Compound; Symmetry; System; Theory; Remark; Result
TaIrSi; Pnma, orthorhombic; point defect Nb(Ta), 1 in 8; PET-MAD-S 1.6 (machine-learned potential); -; substitutional energy -0.19 eV
Ru4Ni3; C2/m, monoclinic; -; LDA; doubtful: it includes the strain energy of another functional's geometry; formation energy 0.11 eV atom⁻¹
ZrTaIr2Si2; P21/m; -; r2SCAN+SOC; -; mean density of states in a window of roughly ±0.4 eV centred on EF 0.445 states/eV per atom
MnCuGa; P63/mmc, hexagonal; (11-20) surface, 8.2 Å film; BEEF-vdW; doubtful: it includes the strain energy of another functional's geometry; surface energy γ 1.33 J/m²